Simulation summary

Formula; Symmetry; Case; Method; Remark; Result; lab value
B6Sb; Pm-3m; -; DFT-PBE; -; "D_calc 4.18 g/cc; E_compound − E_competing phases 413 meV per atom; atomization energy per atom 5.33 eV per atom; DOS at the Fermi level 0.29 per eV per atom"; -
Zr2Fe3Si; R-3m; -; DFT (r2SCAN); -; "D_calc 7.17 g/cc; E_compound − E_competing phases 18 meV per atom; atomization energy per atom 5.45 eV per atom; DOS at the Fermi level 0.41 per eV per atom"; -
GdNiP; P63/mmc; -; DFT (r2SCAN); -; atomic volume 17.2 A^3/atom; -
KTm(SO4)2; C2/m; -; hybrid DFT (HSE06); 4f levels left out; calculated minimum direct band gap 7.79 eV; -
Ca2YSbO6; P21/c; -; hybrid DFT (HSE06); -; calculated minimum direct band gap 6.10 eV; -
elpasolite K2NaVF6; -; -; r2SCAN+U; the magnetic order is undecided; total magnetic moment per atom 0.20 μ_B/atom; -
Na4Co5O9; C2/m; -; r2SCAN+U; -; atomic volume 9.6 A^3/atom; -
Th(PO2F2)(PO4); P21/c; -; r2SCAN+rVV10; -; "D_calc 4.66 g/cc; E_compound − E_competing phases 29 meV per atom; atomization energy per atom 6.03 eV per atom"; -
TiCo2PtH; P4/mmm; -; DFT (r2SCAN); -; atomic volume 10.6 A^3/atom; -
ZrICl2; Pmmn; -; r2SCAN+rVV10; -; enthalpy of formation -1.76 eV per atom; -
PaAsTe; I4/mmm; -; r2SCAN+rVV10; -; K0 84 GPa; -
ReNiAl2; I4/mmm; -; DFT (r2SCAN); -; total magnetic moment per atom 0.00 μ_B/atom; -
gallium germanium telluride (GaGeTe); P-3m1; -; r2SCAN+rVV10; -; "D_calc 5.41 g/cc; E_compound − E_competing phases 0 meV per atom; atomization energy per atom 3.48 eV per atom"; GaGeTe (rhombohedral, R-3m): density 5.46 g/cm³ (calculated from lattice parameters, X-ray)
CsKV2Cl6; P63/mmc; -; r2SCAN+rVV10; -; "maximum atomic magnetic moment μ_max 2.41 μ_B; spontaneous magnetization 0.00 T; energy gain of the FM state over the most stable alternative spin configuration -110 meV per magnetic atom"; -
CsFe2O3(OH); Ama2; -; DFT-PBE; -; "D_calc 3.95 g/cc; E_compound − E_competing phases -20 meV per atom; atomization energy per atom 4.52 eV per atom"; -
SrTc2P2; I4/mmm; -; DFT-PBE; -; "D_calc 6.12 g/cc; E_compound − E_competing phases -38 meV per atom; atomization energy per atom 5.23 eV per atom; DOS at the Fermi level 1.02 per eV per atom"; -
ThClF3; R-3m; -; hybrid DFT (HSE06); -; calculated energy gap 5.82 eV; -
Na2AlCrO4; P2/m; -; r2SCAN+U; -; total magnetic moment per atom 0.00 μ_B/atom; -
nickel carbodiimide (NiCN2); P63/mmc; -; mBJ; -; calculated minimum direct gap minus fundamental gap with the modified Becke–Johnson potential 0.21 eV; -
CsFeS2; I-42d; -; DFT-PBE; -; total magnetic moment per atom 0.00 μ_B/atom; -
Ba2SiSe4; P21/m; -; hybrid DFT (HSE06); -; calculated minimum direct band gap 3.30 eV; -
YbZnGe; P63/mmc; -; DFT (r2SCAN); -; total magnetic moment per atom 0.00 μ_B/atom; -
YInSe2Br2; Pmm2; -; r2SCAN+rVV10; -; "D_calc 4.92 g/cc; E_compound − E_competing phases 82 meV per atom; atomization energy per atom 4.01 eV per atom"; -
MgAl2Se4; R-3m; -; r2SCAN+rVV10; -; enthalpy of formation -1.13 eV per atom; -
ferrous sulfite (FeSO3); Pnma; -; r2SCAN+U; -; "maximum atomic magnetic moment μ_max 3.48 μ_B; spontaneous magnetization 0.00 T; energy gain of the FM state over the most stable alternative spin configuration -7.3 meV per magnetic atom"; -
K2SbCl6; P-1; -; a fit to the RPA's screening (on r2SCAN's bands); -; inverse screening length 1.18 Å⁻¹; -
RbCu2Br3; Cmcm; -; r2SCAN+rVV10; -; "G-modulus 9 GPa; Young modulus 23 GPa"; -
yttrium oxytungstate (Y2WO6); P212121; no spin; DFT (r2SCAN); -; "D_calc 6.29 g/cc; atomization energy per atom 7.00 eV per atom"; Y2WO6 (P21/m): density 6630 kg/m³
CrMoO4; Cmmm; -; r2SCAN+U; -; enthalpy of formation -2.16 eV per atom; -
Hg2GeTe4; I-42m; -; r2SCAN+rVV10; -; "G-modulus 12 GPa; Young modulus 32 GPa"; -
LiIrPtGa4; P4/mmm; -; DFT (r2SCAN); -; total magnetic moment per atom 0.00 μ_B/atom; -
lithium tetrahydroberyllate (Li2BeH4); Pnma; -; DFT (r2SCAN); -; "D_calc 0.77 g/cc; E_compound − E_competing phases -29 meV per atom"; -